DFT results

According to derived from r2SCAN and from the RPA on the volume (on r2SCAN's orbitals), monoclinic Ag3GaI6 [C2, monoclinic] has a shrinkage by the RPA of 5.2 %. At the derived from r2SCAN and from the RPA on the volume (on r2SCAN's orbitals) level, tetragonal AgBI4 [P-42c, tetragonal] shows a shrinkage by the RPA of 5.2 %. At the derived from r2SCAN and from the RPA on the volume (on r2SCAN's orbitals) level, tetragonal CsAgI2 [I4/mcm, tetragonal] shows a shrinkage by the RPA of 4.6 %.